Simulation summary

Fe3Co5(11-20) (P3m1) (4.9 Å film) was studied in DFT (PBEsol), where its mean distance to the nearest neighbour equals 2.334 Å, its distance between the film's outermost nuclei equals 3.921 Å and its shortest distance between two atoms equals 2.293 Å. Within r2SCAN+SOC, the (110) surface of Hf5CN4 (I4/mmm) (9.0 Å film) (remark: doubtful: it includes the strain energy of another functional's geometry) is found to have a surface energy of 1.66 J/m². Within hybrid DFT (HSE06), K2CdGeSe3S (Cm) is found to have a density of 3.995 g/cm³, a mean distance to the nearest neighbour of 2.594 Å, a lattice constant a of 6.812 Å, a lattice constant b of 11.38 Å, a lattice constant c of 6.636 Å and a β of the conventional cell of 120.7 °. Within r2SCAN+rVV10, manganese on the cobalt site (site 1 of 3) in Ru2RhCo3Al6 (P1) (1 in 9) (remark: doubtful: it includes the strain energy of another functional's geometry) is found to have a substitution energy of 0.08 eV. Within hybrid DFT (HSE06), FeGeO3 clinopyroxene(001) (5.0 Å film) (remark: doubtful: it includes the strain energy of another functional's geometry) is found to have a surface energy of 0.75 J/m². Within DFT (PBEsol), In8Sn (I4/mmm) is found to have a volume of 25.4 Å³ per atom. Within r2SCAN+SOC, VMo2B2 (P4/mbm) (remark: doubtful: it includes the strain energy of another functional's geometry) is found to have a formation energy of -0.62 eV per atom. CdZn3S3Se(010) (Cm) (9.8 Å film) was studied in DFT (r2SCAN), where its ionization potential equals 6.27 eV.